Computed values

Within a mean-field microkinetic model on RPBE//rev-vdW-DF2 (worse than guessing on published processes), iridium thermal ALD on the Ir(100) surface by alternating Ir(CH<sub>2</sub>CHCH<sub>2</sub>)<sub>3</sub> and N<sub>2</sub>H<sub>4</sub> pulses (doses: 10 Pa for 2 s then 100 Pa for 10 s, with 5 s purges) (remark: this model missed its lab check; the model has no sink for the precursor's carbon, so any that stays limits growth; saturation is unsure, as dense layers rebuild the surface; no growth of Ir; that may be false, as this functional puts deposition too far uphill) is found to have a net Ir loading per cycle at T = 100 °C of 0.00 atoms/nm², a net Ir loading per cycle at T = 200 °C of 0.00 atoms/nm², a net Ir loading per cycle at T = 300 °C of 0.023 atoms/nm² and a net Ir loading per cycle at T = 400 °C of 0.11 atoms/nm².